1. BiSbTe2Se (space group R3m), sheet, 3 layers: HSE06@PBE (remark: doubtful) ionization potential 5.53 eV